{"compound": "LuSbPNF2", "space_group": "Pm, monoclinic", "method": "PBE+D4", "calculated electronic band gap [eV]": 0.00}
{"compound": "In3AlGa2N6", "space_group": "P31m", "method": "MACE-MPA-0 (machine-learned potential)", "cell volume per atom [Å³/atom]": 13.6}
{"compound": "alpha-Ti", "system": "+1.5% uniaxial strain parallel to [0001]", "method": "GFN1-xTB (tight binding)", "remark": "without LO-TO splitting", "maximum zone-center phonon frequency (no LO-TO splitting) [cm⁻¹]": 300}
{"compound": "BaSrCr2O6", "space_group": "Fm-3m, cubic", "system": "+2% equibiaxial strain in (001)", "method": "DFT-PBE", "D(E) averaged from about 0.2 eV below to about 0.2 eV above EF [states/eV per atom]": 0.744}
{"compound": "TaTiC2", "space_group": "P-6m2", "system": "at 3 GPa", "method": "DFT-PBE", "calculated electronic band gap [eV]": 0.00}
{"compound": "GeSc2Se2Te2", "space_group": "Imm2, orthorhombic", "method": "DFT-HSE06", "calculated direct gap Eg,dir [eV]": 1.068}
{"compound": "AgInPI", "space_group": "R3m", "method": "DFT-PBEsol", "E_form [eV per atom]": -0.14}
{"compound": "TaWMo2Se8", "space_group": "Pmm2, orthorhombic", "system": "+2.25% equibiaxial strain in (010)", "method": "r²SCAN+D3(BJ)", "cell volume per atom [Å³/atom]": 21.6}
{"compound": "TaPF", "space_group": "P3m1", "method": "rev-vdW-DF2", "cell volume per atom [Å³/atom]": 16.7}
{"compound": "TiLi2Al", "space_group": "Fm-3m", "method": "DFT-PBEsol", "crystallographic density Dx [g/cm³]": 2.545, "nearest-neighbor distance averaged over all atoms [angstrom]": 2.659, "unit-cell edge length a [angstrom]": 6.141, "average distance from the Li site to its 8 nearest neighbors [angstrom]": 2.659}
{"compound": "Cs2Mn3SnF12", "space_group": "R-3m, rhombohedral", "method": "PBE+U", "unit-cell edge length a [angstrom]": 7.719, "unit cell dimension c [angstrom]": 19.91}
{"compound": "Cs2TiBr3I3", "space_group": "R3m, rhombohedral", "method": "SevenNet-l3i5 (machine-learned potential)", "G_Hill [GPa]": 3.00, "E_VRH [GPa]": 7.92, "c11 [GPa]": 10.91, "c12 [GPa]": 5.14, "c13 [GPa]": 5.34, "c33 [GPa]": 13.85}